DFT results

C12H16CdN2O8 [C2/m] by r2SCAN+D3(BJ) → mean electron mass 2.25 electron masses
Ag2InBiI6 [R3], using the K2InBiI6 cell parameters by HSE06 → mean electron mass 0.49 electron masses
CaNiCl6 [R-3] by PBEsol → mean electron mass 2.59 electron masses
RuFeP4 [P2/m], (001) plane strained biaxially by +1% by r2SCAN+rVV10 → mean electron mass 1.15 electron masses